{"compound": "a free-standing (011) film of 6 cation layers cut from polar orthorhombic (Pca21) HfO2", "system": "polar axis c, with 3 H2O taken up on each face and 1 × (H⁺ taken off on the positive face and H⁺ added on the negative face) per 37 Å² cell", "method": "r2SCAN+rVV10", "remark": "not checked against measurements", "surface stress component parallel to the 5.22 Å lattice vector (positive = tensile) [N/m]": -0.66, "τ_⊥ (surface stress normal to the 5.22 Å cell edge, tension positive) [N/m]": 1.07, "shear surface stress abs(f_12) (axis 1 along the 5.22 Å lattice vector) [N/m]": 0.02}